Computed values

SrPtAuIn [R3m, No. 160], neutral Sr vacancy (V_Sr), 32-atom supercell, elemental reference states; r²SCAN; ΔEf 3.57 eV
Ba4GeP [P4/mmm, No. 123], neutral Ge vacancy (V_Ge), 24-atom supercell, elemental reference states; r²SCAN+SOC (remark: doubtful: it includes the strain energy of another functional's geometry); ΔEf 2.47 eV